Simulation summary

the reaction hfac* + CH3OH* → Hhfac* + CH3O* on Ru(0001), Hhfac: hexafluoroacetylacetone (enol), hfac: hexafluoroacetylacetonate / harmonic transition-state theory on RPBE//rev-vdW-DF2 (remark: a lower minimum lies just before the saddle) / log10 of the forward rate constant in s⁻¹ (200 °C, per site at unit coverages): 9.0 / log10 of the forward rate constant in s⁻¹ (300 °C, per site at unit coverages): 9.4 / log10 of the forward rate constant in s⁻¹ (400 °C, per site at unit coverages): 9.7